Q: What does HISS give for a pristine Si–O bond near the a-SiO2/a-InGaZnO4 interface (structural model 2) (2.1 Å into the amorphous SiO2 from interface 1, total charge 0, reaction: Si-O + a free H atom → Si• + H-O) (remark: one path at one site in one model; an end point may not be fully relaxed; the path dips below its start; not checked against measurements)?
A: The energy of the initial state relative to the neutral site alone and a free H atom is 0.11 eV.